Computed values

r²SCAN+rVV10 predicts that polar orthorhombic HfO2 whose cation sites are 6.25% Y and 3.12% Ti, with 1.56% of the O sites vacant to compensate (stress-free, one quasi-random Hf29Y2TiO63 cell, lowest unconstrained path found for polarization reversal in 32 formula units) (remark: not checked against measurements) has a switching barrier of 37.2 meV per formula unit.
HSE06 on r²SCAN+rVV10 geometries predicts that Cd-substituted polar orthorhombic HfO2 with Cd on 9.38% of cation sites and 4.69% of the O sites vacant to compensate it (stress-free, one quasi-random Hf29Cd3O61 cell, lowest unconstrained path found for polarization reversal in 32 formula units) (remark: not checked against measurements; the saddle is unconfirmed) has a switching barrier of 49.1 meV per formula unit.
LDA gives GaN (wurtzite), Mg content 33.3% and Ta content 16.7% of cation sites (stress-free, one quasi-random Ga24Mg16Ta8N48 cell, lowest unconstrained path found for polarization reversal in 48 formula units) (remark: not checked against measurements) a switching barrier of 48.9 meV per formula unit.
PBEsol gives AlN (wurtzite), Zn content 4.17% and Hf content 4.17% of cation sites (stress-free, one quasi-random Al44Zn2Hf2N48 cell, uniform polarization reversal through the layered hexagonal structure) (remark: not checked against measurements) a switching barrier of 176.1 meV per formula unit, an energy of the reversed state relative to the start, with the dopants left in place of 2.9 meV per formula unit and a spontaneous polarization (half the charge switched along c) of 130.5 μC/cm².
LDA gives polar o-ZrO2 co-doped on the cation sublattice with Gd (12.5%) and Ta (12.5%) (stress-free, one quasi-random Zr24Gd4Ta4O64 cell, lowest unconstrained path found for polarization reversal in 32 formula units) (remark: not checked against measurements; the saddle is unconfirmed) a switching barrier of 15.6 meV per formula unit.
r²SCAN+rVV10 predicts that w-GaN:Sc with Sc at 41.7% of cation sites ((0001) film at -3% biaxial strain, one quasi-random Ga28Sc20N48 cell, lowest unconstrained path found for polarization reversal in 48 formula units) (remark: not checked against measurements) has a switching barrier of 84.4 meV per formula unit.
PBEsol predicts that polar o-ZrO2 co-doped on the cation sublattice with Ga (3.12%) and Ta (3.12%) (stress-free, one quasi-random Zr30GaTaO64 cell, lowest unconstrained path found for polarization reversal in 32 formula units) (remark: not checked against measurements) has a switching barrier of 22.4 meV per formula unit.
LDA predicts that wurtzite GaN with Sc on 25% of the cation sites ((0001) film at 0% biaxial strain, one quasi-random Ga36Sc12N48 cell, uniform polarization reversal through the layered hexagonal structure) (remark: not checked against measurements) has a switching barrier of 376.6 meV per formula unit and an energy of the reversed state relative to the start, with the dopants left in place of 2.0 meV per formula unit.
PBEsol gives w-GaN:Sc with Sc at 16.7% of cation sites ((0001) film at +1% biaxial strain, one quasi-random Ga40Sc8N48 cell, lowest unconstrained path found for polarization reversal in 48 formula units) (remark: not checked against measurements) a switching barrier of 92.4 meV per formula unit.
LDA predicts that polar orthorhombic (Pca21) ZrO2 with Ti on 6.25% of the cation sites ((001) film at 0% biaxial strain, one quasi-random Zr30Ti2O64 cell, lowest unconstrained path found for polarization reversal in 32 formula units) (remark: not checked against measurements) has a switching barrier of 30.5 meV per formula unit.
LDA gives polar orthorhombic (Pca21) HfO2 with Sc on 3.12% of the cation sites and F on 1.56% of the anion sites (stress-free, one quasi-random Hf31ScO63F cell, uniform polarization reversal through the tetragonal structure) (remark: not checked against measurements) a switching barrier of 78.7 meV per formula unit, an energy of the reversed state relative to the start, with the dopants left in place of 3.5 meV per formula unit and a spontaneous polarization (half the charge switched along c) of 55.4 μC/cm².
r2SCAN gives polar orthorhombic (Pca21) HfO2 with La on 3.12% of the cation sites and Nb on 3.12% of the cation sites (stress-free, one quasi-random Hf30LaNbO64 cell, lowest unconstrained path found for polarization reversal in 32 formula units) (remark: not checked against measurements) a switching barrier of 62.5 meV per formula unit.
PBEsol predicts that AlN (wurtzite), Mg content 8.33% and Zr content 8.33% of cation sites (stress-free, one quasi-random Al40Mg4Zr4N48 cell, uniform polarization reversal through the layered hexagonal structure) (remark: not checked against measurements) has a switching barrier of 123.1 meV per formula unit, an energy of the reversed state relative to the start, with the dopants left in place of 3.5 meV per formula unit and a spontaneous polarization (half the charge switched along c) of 122.3 μC/cm².
r²SCAN+rVV10 predicts that wurtzite Al0.75Sc0.25N with La on 16.7% of the cation sites ((0001) film at +2% biaxial strain, one quasi-random Al28Sc12La8N48 cell, lowest unconstrained path found for polarization reversal in 48 formula units) (remark: not checked against measurements) has a switching barrier of 20.8 meV per formula unit.
PBEsol predicts that wurtzite AlN with B on 8.33% of the cation sites ((0001) film at +2% biaxial strain, one quasi-random Al44B4N48 cell, lowest unconstrained path found for polarization reversal in 48 formula units) (remark: not checked against measurements) has a switching barrier of 76.8 meV per formula unit.
LDA predicts that polar orthorhombic Hf0.5Zr0.5O2 whose cation sites are 6.25% Y and 3.12% Ce, with 1.56% of the O sites vacant to compensate (stress-free, one quasi-random Zr15Hf14Y2CeO63 cell, lowest unconstrained path found for polarization reversal in 32 formula units) (remark: not checked against measurements) has a switching barrier of 31.0 meV per formula unit.
PBEsol gives w-Al0.67Sc0.33N:La with La at 8.33% of cation sites ((0001) film at +3% biaxial strain, one quasi-random Al28Sc16La4N48 cell, uniform polarization reversal through the layered hexagonal structure) (remark: not checked against measurements) a switching barrier of 112.8 meV per formula unit, an energy of the reversed state relative to the start, with the dopants left in place of 11.2 meV per formula unit and a spontaneous polarization (half the charge switched along c) of 81.1 μC/cm².
LDA gives Ca-substituted polar orthorhombic ZrO2 with Ca on 3.12% of cation sites and 1.56% of the O sites vacant to compensate it (stress-free, one quasi-random Zr31CaO63 cell, uniform polarization reversal with oxygen crossing the cation planes, through Pbcm) (remark: not checked against measurements) a switching barrier of 133.3 meV per formula unit, an energy of the reversed state relative to the start, with the dopants left in place of -0.1 meV per formula unit and a spontaneous polarization (half the charge switched along c) of 65.4 μC/cm².
HSE06 on r²SCAN+rVV10 geometries gives Mo-doped polar orthorhombic (Pca2_1) ZrO2 with Mo on 6.25% of the cation sites and compensating vacancies on 3.12% of the cation sites (stress-free, one quasi-random Zr29Mo2O64 cell, lowest unconstrained path found for polarization reversal in 32 formula units) (remark: not checked against measurements) a switching barrier of 11.8 meV per formula unit.
r²SCAN+rVV10 predicts that oxygen-doped wurtzite AlN (6.25% of the anion sites) with 2.08% compensating cation vacancies (stress-free, Al47N45O3 cell, lowest unconstrained path found for polarization reversal in 48 formula units) (remark: not checked against measurements) has a switching barrier of 83.3 meV per formula unit.
r2SCAN gives polar orthorhombic (Pca21) HfO2 with Ce on 3.12% of the cation sites (stress-free, one quasi-random Hf31CeO64 cell, uniform polarization reversal with the polar and spacer layers swapping roles) (remark: not checked against measurements; another path to the same state is lower) a switching barrier of 61.1 meV per formula unit.
r2SCAN gives wurtzite AlN with In on 8.33% of the cation sites ((0001) film at -2% biaxial strain, one quasi-random Al44In4N48 cell, lowest unconstrained path found for polarization reversal in 48 formula units) (remark: not checked against measurements) a switching barrier of 95.7 meV per formula unit.
PBEsol predicts that polar o-ZrO2 co-doped on the cation sublattice with Gd (3.12%) and Nb (3.12%) (stress-free, one quasi-random Zr30GdNbO64 cell, uniform polarization reversal with the polar and spacer layers swapping roles) (remark: not checked against measurements; the band's highest image may be no saddle; another path to the same state is lower) has a switching barrier of 101.1 meV per formula unit.
LDA gives w-GaN:Gd with Gd at 41.7% of cation sites (stress-free, one quasi-random Ga28Gd20N48 cell, uniform polarization reversal through the layered hexagonal structure) (remark: not checked against measurements) a switching barrier of 194.7 meV per formula unit and an energy of the reversed state relative to the start, with the dopants left in place of -9.9 meV per formula unit.
LDA gives polar orthorhombic (Pca21) HfO2 with Ce on 12.5% of the cation sites, with the dopants clustered on neighbouring sites (stress-free, Hf28Ce4O64 cell, uniform polarization reversal with oxygen crossing the cation planes, through Pbcm) (remark: not checked against measurements) a switching barrier of 157.7 meV per formula unit, an energy of the reversed state relative to the start, with the dopants left in place of 0.1 meV per formula unit and a spontaneous polarization (half the charge switched along c) of 71.8 μC/cm².
r²SCAN+rVV10 predicts that GaN (wurtzite), Ca content 8.33% and Ti content 8.33% of cation sites (stress-free, one quasi-random Ga40Ca4Ti4N48 cell, lowest unconstrained path found for polarization reversal in 48 formula units) (remark: not checked against measurements) has a switching barrier of 92.1 meV per formula unit.
r²SCAN+rVV10 gives w-AlN:Nd with Nd at 16.7% of cation sites (stress-free, one quasi-random Al40Nd8N48 cell, lowest unconstrained path found for polarization reversal in 48 formula units) (remark: not checked against measurements; the saddle is unconfirmed) a switching barrier of 64.0 meV per formula unit.
HSE06 on r²SCAN+rVV10 geometries gives GaN (wurtzite), Mg content 12.5% and Hf content 12.5% of cation sites (stress-free, one quasi-random Ga36Mg6Hf6N48 cell, uniform polarization reversal through the layered hexagonal structure) (remark: not checked against measurements) a switching barrier of 280.5 meV per formula unit.
LDA gives polar orthorhombic (Pca21) ZrO2 with Ge on 6.25% of the cation sites ((001) film at +2% biaxial strain, one quasi-random Zr30Ge2O64 cell, uniform polarization reversal with oxygen crossing the cation planes, through Pbcm) (remark: not checked against measurements) a switching barrier of 157.5 meV per formula unit, an energy of the reversed state relative to the start, with the dopants left in place of 0.3 meV per formula unit and a spontaneous polarization (half the charge switched along c) of 77.8 μC/cm².
PBEsol predicts that w-Al0.75Sc0.25N:Gd with Gd at 4.17% of cation sites (stress-free, one quasi-random Al34Sc12Gd2N48 cell, lowest unconstrained path found for polarization reversal in 48 formula units) (remark: not checked against measurements) has a switching barrier of 68.1 meV per formula unit.
LDA predicts that polar orthorhombic ZrO2 whose cation sites are 3.12% La and 3.12% Gd, with 1.56% of the O sites vacant to compensate (stress-free, one quasi-random Zr30LaGdO63 cell, uniform polarization reversal through the tetragonal structure) (remark: not checked against measurements) has a switching barrier of 33.3 meV per formula unit, an energy of the reversed state relative to the start, with the dopants left in place of 25.6 meV per formula unit and a spontaneous polarization (half the charge switched along c) of 49.2 μC/cm².
r²SCAN+rVV10 gives wurtzite Al0.67Sc0.33N with Mg on 6.25% of the cation sites and compensating vacancies on 2.08% of the N sites (stress-free, one quasi-random Al29Sc16Mg3N47 cell, uniform polarization reversal through the layered hexagonal structure) (remark: not checked against measurements) a switching barrier of 75.6 meV per formula unit and an energy of the reversed state relative to the start, with the dopants left in place of 18.7 meV per formula unit.